Compound, System, Functional, Remark, log10 of the forward rate constant (s⁻¹) from the ZPE-corrected barrier at 125 °C, log10 of the forward rate constant (s⁻¹) from the ZPE-corrected barrier at 400 °C
O vacancy near the o-Hf0.5Zr0.5O2(100)/a-SiO2 interface, "1.8 Å into the orthorhombic Hf0.5Zr0.5O2 from interface 1, total charge +1, reaction: H in the O vacancy → the vacancy + H on a nearby anion", r²SCAN + transition-state theory with a kT/h prefactor, one path at one site in one model; not checked against measurements, -25.8, -9.7